PBE run on (100) Cs2F4I2Pd surface (space group C2/m, #12), 13.3 Å slab finished: ionization energy = 6.13 eV
r2SCAN run on Zn6SeTe5 (space group C2), (100) surface, 19.1 Å film finished: ionization energy = 5.44 eV
PBE+D3(BJ) run on MoSeTe (space group R3m, #160), freestanding sheet, 1-layer (remark: doubtful) finished: ionization energy = 5.46 eV
HSE06 run on (11-20) As2Ga2InSb surface (space group P3m1, #156), 8.6 Å slab finished: ionization energy = 5.18 eV
PBE run on (110) F6NiRb2 surface (space group Fm-3m, #225), 11.9 Å slab finished: ionization energy = 7.79 eV
HSE06 run on (11-20) Cu2InO4Sc surface (space group P-3m1, #164), 8.1 Å slab finished: ionization energy = 4.91 eV
HSE06@PBE run on (11-20) wurtzite AlSb surface (space group P6_3mc, #186), 4.4 Å slab finished: ionization energy = 5.67 eV; vs experiment: AlSb (phase not stated): ionisation energy = 5.22 eV (photothreshold)
r2SCANh run on S4SnZr (space group P2/m, #10), freestanding sheet, 2-layer slab finished: ionization energy = 7.26 eV
PBE+D4 run on (11-20) w-InN surface, 3.5 Å slab finished: ionization energy = 5.44 eV
r2SCAN run on 3R-MoSe2, freestanding sheet, 2-layer slab (remark: doubtful) finished: ionization energy = 5.18 eV
r2SCAN+rVV10 run on ordered InSe0.75S0.25 (space group Cm, #8), freestanding sheet, 2-layer slab (remark: doubtful) finished: ionization energy = 5.96 eV
SCAN run on PS3Sn (space group R-3, #148), freestanding sheet, 1-layer finished: ionization energy = 6.01 eV
PBE0@PBE run on ordered InSe0.5S0.5 (space group R3m, #160), freestanding sheet, 2-layer slab (remark: doubtful) finished: ionization energy = 6.80 eV
PBE+D4 run on (100) AsIn3P2 surface (space group I-4m2, #119), 4.2 Å slab finished: ionization energy = 5.27 eV
RPBE+D3(BJ) run on ordered Sb2Se0.5Te2.5 (space group Cm, #8), freestanding sheet, 2-layer slab (remark: doubtful) finished: ionization energy = 4.84 eV
PBE run on (110) N2ScY surface (space group P4/mmm, #123), 7.1 Å slab finished: ionization energy = 3.15 eV
PBEsol run on AlB3N4, freestanding sheet finished: ionization energy = 5.67 eV
PBE+D3 run on AlH3 (space group R-3c), (11-20) surface, 6.7 Å film finished: ionization energy = 6.50 eV
PBE run on (110) 3C-CSi surface, slab thickness 4.6 Å, H-passivated finished: ionization energy = 5.25 eV
PBE+D3(BJ) run on Bi4Sb2Te9 (space group C2/m, #12), freestanding sheet, 1-layer finished: ionization energy = 5.13 eV
rVV10 run on SnS (space group Pnma), (010) surface, 6.0 Å film finished: ionization energy = 5.03 eV; vs experiment: SnS (Pnma): ionisation energy = 4.71 eV (single crystal, 300 K, XPS)
r2SCAN run on (010) BiGe2SbTe5 surface (space group Cm, #8), 12.1 Å slab finished: ionization energy = 4.73 eV
HSE06@PBE run on beta-Ge3N4 (space group P63/m), (0001) surface, 7.8 Å film finished: ionization energy = 6.78 eV
HSE06@PBE run on 3R-MoSSe (space group R3m), sheet, 3 layers (remark: doubtful) finished: ionization energy = 3.85 eV